Computed values

formula, space group, system, theory, remark, result
Ti5Nb2, C2/c, "(001) surface, 10.7 Å film", r2SCAN, "doubtful: the cells may differ in a second way, such as a distortion that only some of them made, so their differences needn't come from the stated change", density of electronic states g(E) within roughly 0.2 eV on either side of the Fermi level 1.263 states/eV per atom
Mo2SSeTe2, P1, "I substituting for Se, 1 in 6", LDA, -, computed largest eigenvalue gap in the neighborhood of the Fermi level 0.519 eV; computed HOMO-LUMO gap 0.000 eV
Sc6MoAs2, P-62m, "(10-10) facet, 6.3 Å film", r2SCAN+SOC, -, surface energy per unit area 1.06 J/m²
GaAl2PSb2, P1, "Se-on-Sb substitution (site 2 of 4), 1 in 8", LDA, doubtful: it includes the strain energy of another functional's geometry, substitution energy -0.56 eV